| Formula | Functional | Remark | Formation energy when neutral (from bcc W) [eV] |
|---|---|---|---|
| substrate-free 1L 2H-MoS₂ containing an intralayer W interstitial | rev-vdW-DF2 | the same atoms are lower as another defect; not checked against measurements | 4.75 |